AlSb (F-43m), Re on Al's site
functional: HSE06
distance from the Re atom to its nearest neighbour, Sb (charge -1): 2.58 Å
displacement of the Re atom from the lattice site (charge -1): 0.13 Å